Computed values

When an F atom (bonded to Mo, and to Hf of the surface; accepting an H bond from O; F-Mo 2.01 Å, F-surface Hf 2.40 Å) of intact adsorbed MoF6 on hydroxylated m-HfO₂(1̄11) with 2.3 terminal OH, 2.3 bridging OH and 2.3 H₂O per nm² (θ = 0.76 nm⁻²) is calculated with PBEsol ΔSCF on r²SCAN+rVV10 geometries (remark: not checked against measurements; a bond of the surface opens), the F 1s binding energy shift relative to F bonded to Mo in gas-phase MoF₆ is -3.08 eV.